{"compound": "hydroxylated MgO(111), with 13.1 bridging OH per nm²", "system": "reaction O-H* + Ti(NMe2)4 → O-Ti(NMe2)3* + HNMe2 (first ligand exchange), 0.91 nm² cell", "method": "r2SCAN+rVV10", "newly formed Ti–O bond distance in the final state [angstrom]": 1.78}
{"compound": "hydroxyl-terminated β-Ga2O3(010), 5.8 terminal OH and 5.8 bridging OH per nm²", "system": "reaction O-H* + Ti(OiPr)4 → O-Ti(OiPr)3* + iPrOH (first ligand exchange), 1.37 nm² cell", "method": "r2SCAN+rVV10", "new Ti-O bond length in the product [angstrom]": 2.01}
{"compound": "bare (001) surface of monoclinic WO3", "system": "reaction TiCl4 → TiCl3* + Cl* (dissociative adsorption), 1.08 nm² cell", "method": "r2SCAN+rVV10", "new Ti-O bond length in the product [angstrom]": 1.78, "new Cl-W bond length in the product [angstrom]": 2.41}
{"compound": "hydroxylated (001) surface of anatase TiO2, bearing 4.7 terminal OH groups per square nanometre", "system": "reaction O-H* + TiCp(OMe)3 → O-Ti(C5H5)(OMe)2* + MeOH (first ligand exchange), 1.28 nm² cell", "method": "r2SCAN+rVV10", "new Ti-O bond length in the product [angstrom]": 1.98}